Computed values

a-Hf-Ta-Ge-O (cation ratio Hf:Ta:Ge = 41:37:22)
functional: DFT-r2SCAN
remark: a learned potential made the glass
static dielectric constant: 15.7

amorphous Ge28Se49Te23
functional: DFT-r2SCAN
remark: a learned potential made the glass
static dielectric constant: 12.1

a-Zr-Ta-Y-O (cation ratio Zr:Ta:Y = 51:40:9)
functional: DFT-r2SCAN
remark: a learned potential made the glass
static dielectric constant: 19.8

amorphous Si77Ca23 oxynitride with 75% N
functional: DFT-r2SCAN
remark: a learned potential made the glass
static dielectric constant: 10.0

a-(Zr<sub>0.47</sub>Hf<sub>0.3</sub>Ti<sub>0.23</sub>)O<sub>2</sub>
functional: DFT-r2SCAN
remark: a learned potential made the glass
static dielectric constant: 23.0

amorphous In52Sn26Si13Al9 oxide
functional: DFT-r2SCAN
remark: a learned potential made the glass
static dielectric constant: 14.0

amorphous silicon-selenium (45 at.% Si and 55 at.% Se)
functional: DFT-r2SCAN
remark: a learned potential made the glass
static dielectric constant: 6.75

a-Sn-In-Zn-Ga-O (cation ratio Sn:In:Zn:Ga = 57:22:11:10)
functional: DFT-r2SCAN
remark: a learned potential made the glass
static dielectric constant: 14.5